Calculated properties

Within r2SCAN+rVV10, the (100) face of trirutile Ta2VO6 (d_slab = 9.5 Å) (remark: not the ground state) is found to have a surface energy of 1.65 J/m2.

Within r2SCAN+rVV10, the (11-20) face of hexagonal perovskite RbCoCl3 (d_slab = 6.9 Å) (remark: doubtful: it includes the strain energy of another functional's geometry) is found to have a surface energy of 0.24 J/m2.

The (100) face of Co3Pt2Ni4 (C2/m) (d_slab = 11.4 Å) was studied in DFT (PBEsol), where its surface energy equals 2.63 J/m2.

Within DFT (PBEsol), the (110) face of MoCoGa (F-43m) (d_slab = 11.8 Å) is found to have a surface energy of 2.75 J/m2.

The (101) face of AgAl3 (P4/nmm) (d_slab = 11.3 Å) was studied in hybrid DFT (HSE06) (remark: doubtful: it includes the strain energy of another functional's geometry), where its surface energy equals 0.90 J/m2.

The (10-10) face of V5Cr (P6_3/mmc) (d_slab = 4.3 Å) was studied in SevenNet-0 (machine-learned potential), where its surface energy equals 2.79 J/m2.

Within MACE-MPA-0 (machine-learned potential), the (10-10) face of Ti3Ru2Sn3 (P-62m) (d_slab = 6.3 Å) is found to have a surface energy of 1.67 J/m2.

Within BEEF-vdW, the (001) face of HfMoGe (Pnma) (d_slab = 12.4 Å) (remark: doubtful: it includes the strain energy of another functional's geometry) is found to have a surface energy of 2.19 J/m2.

The (100) face of SrScHfPt2 (I-4m2) (d_slab = 6.8 Å) was studied in r2SCAN+SOC, where its surface energy equals 1.40 J/m2.

Within PET-OMat-S (machine-learned potential), the (110) surface of ZrNi5Al4 (P4/mmm) (4.1 Å film) is found to have a surface energy of 1.49 J/m2.

The (110) face of CrRh (P4/mmm) (d_slab = 5.5 Å) was studied in DFT (r2SCAN) (remark: doubtful: the reference from which the result counts may be unsound), where its surface energy equals 1.88 J/m2.

Within r2SCAN+rVV10, the (110) face of NiVO4 (C2/c) (d_slab = 13.6 Å) (remark: doubtful: it includes the strain energy of another functional's geometry) is found to have a surface energy of 0.92 J/m2.

Within PET-MAD-S 1.6 (machine-learned potential), the (100) face of YCuBi2 (P4/nmm) (d_slab = 4.5 Å) is found to have a surface energy of 0.51 J/m2.

The (110) face of Hf2RuRh (P4/mmm) (d_slab = 6.8 Å) was studied in DFT (r2SCAN), where its surface energy equals 2.01 J/m2.

Within PET-OMat-S (machine-learned potential), the (110) face of FeCo2Ni2 (I4mm) (d_slab = 7.0 Å) is found to have a surface energy of 2.52 J/m2.

Within r2SCAN+SOC, the (110) face of Sc2NbZn (P4/mmm) (d_slab = 8.7 Å) is found to have a surface energy of 1.31 J/m2.